Computed values

Mo1 N1 Ta1 (P4/nmm) was studied in r2SCAN+rVV10, where its density of states within about 0.2 eV of the Fermi level equals 0.250 states/eV per atom.
Within LDA, As1 Ga1 In1 Sb1 (R3m) is found to have a volume of 27.6 Å³ per atom.
Within GGA-PBE, beta-LiAlH4 ([001] axis strained uniaxially by +1%) is found to have a theoretical band gap of 3.99 eV.
Within GGA-PBE, Cu1 Ir1 Mn2 (C2/m) (remark: doubtful: the average over energy may be far from the value at the Fermi level itself, and can even change the other way) is found to have a density of states within about 0.4 eV of the Fermi level of 1.022 states/eV per atom.